First-principles data

InGaZnO₄ (amorphous, low density, 4.75 g/cm³), O atom (neighbours Zn at 1.95 Å (which has 4 O), In at 2.09 Å (5 O), In at 2.09 Å (3 O); 3.78 Å from the defect) at an O vacancy holding one H (charge 0; as H on metal; the missing O was bonded to 2 In and 1 Ga; nearest metals Ga at 1.7 Å, In at 1.9 Å, Ga at 3.3 Å, In at 3.4 Å and Zn at 3.7 Å)
functional: HSE06 on r2SCAN geometries
remark: a learned potential made the glass; this form is never the stable one in HSE06
Ns↑ − Ns↓ in the atom's PAW sphere: 0.010 electrons
np↑ − np↓ within the atomic PAW sphere: 0.053 electrons